{"compound": "InGaO3 II", "system": "+2% biaxial strain parallel to (0001)", "method": "LDA", "electron effective mass [mₑ]": 0.18}